First-principles data

When tetragonal CuNiAsO [P4/nmm, tetragonal] is calculated with GGA-PBEsol, the formation energy is -0.31 eV per atom.
When rhombohedral In3Al4P4Bi3 [R3m, rhombohedral] is calculated with DFT-LDA (remark: doubtful: it includes the strain energy of another functional's geometry), the formation energy is -0.12 eV per atom.
When trigonal In4Cu4AgCo3 [P3m1, trigonal] is calculated with r²SCAN (remark: doubtful: it includes the strain energy of another functional's geometry), the formation energy is 0.19 eV per atom.
When rhombohedral ordered GaAs0.5Sb0.5 [R3m, rhombohedral] is calculated with SevenNet-l3i5 (machine-learned potential), the formation energy is -0.22 eV per atom.
We ran SevenNet-l3i5 (machine-learned potential) on hexagonal Ag3Ni2Sc3 [P-62m, hexagonal] and found that its formation energy is -0.42 eV per atom.
When SrMgAg2Ga2 [P-3m1] is calculated with SCAN (remark: doubtful: it includes the strain energy of another functional's geometry), the formation energy is -0.38 eV per atom.
When MgLu2HfO6 [R3] is calculated with GGA-PBEsol, the formation energy is -3.44 eV per atom.
We ran GGA-PBEsol on tetragonal VAg2Cl5Br [I4mm, tetragonal] and found that its formation energy is -0.74 eV per atom.
When orthorhombic Al3Co3MoTa [Pmm2, orthorhombic] is calculated with GGA-PBEsol, the formation energy is -0.17 eV per atom.
We ran HSE on trigonal Ni2Co4Fe2Mn [P3m1, trigonal] (remark: doubtful: it includes the strain energy of another functional's geometry) and found that its formation energy is 0.10 eV per atom.
We ran r²SCAN on monoclinic Bi3La6PSe2 [C2/m, monoclinic] and found that its formation energy is -1.70 eV per atom.
When tetragonal Al4NiCuRu2 [P4mm, tetragonal] is calculated with r²SCAN, the formation energy is -0.62 eV per atom.
When TiSn3S8 [P3m1] is calculated with DFT-LDA (remark: doubtful: it includes the strain energy of another functional's geometry), the formation energy is -0.73 eV per atom.
When RhSeBr [P3m1] is calculated with BEEF-vdW, the formation energy is -0.52 eV per atom.
We ran GGA-PBEsol on cubic SnIrFeMg [F-43m, cubic] and found that its formation energy is -0.10 eV per atom.
We ran GGA-PBEsol on tetragonal GaAu3Ba [I4mm, tetragonal] and found that its formation energy is -0.54 eV per atom.